## monoclinic hafnia in P2_1/c, Nb(Hf)–F(i) pair, charge 0, atom: O with 1 Nb at 1.95 Å and 2 Hf at 2.11 to 2.15 Å, 1.9 Å from the defect
DFT (r2SCAN) results
net Bader charge on O in the ground state: -1.22 e
change in O Bader charge relative to the perfect crystal: 0.07 e

## hydroxylated monoclinic ZrO2(001), with 7.5 bridging OH per nm², surface O atom (bonded to H and 2 Zr, and to Hf of the adsorbate; 0.2 Å above the adsorbate-free surface's top heavy atom) beside the adsorbed product of the step O-Hf(C5H5)(NMe2)2* + H2O → O-Hf(C5H5)(NMe2)(OH)* + HNMe2 (earlier: HfCp(NMe2)3 binds at O-H and loses NMe2 as HNMe2), coverage 0.93 per nm²
r²SCAN on r²SCAN+rVV10 geometries results
remark: the product may have lower forms
net Bader charge of the oxygen atom in the ground state: -1.36 e
Bader charge on core-ionised O, counting the hole's positive charge: -0.85 e